According to r2SCAN+rVV10, an F atom (bonded to Zr of the surface; accepting an H bond from O; one of 2 alike) of reacted F2 (split into 2 × F (on Zr)) on monoclinic ZrO2(-111) hydroxylated to 4.5 bridged OH groups/nm² (at a coverage of 0.75/nm²) (remark: other products may be lower) has a distance from adsorbate F to the bonded surface Zr atom of 1.99 angstrom, a H···A hydrogen-bond length (accepted from O) of 1.89 angstrom and a height along the surface normal, measured from the adsorbate-free slab's topmost heavy atom of 0.2 angstrom.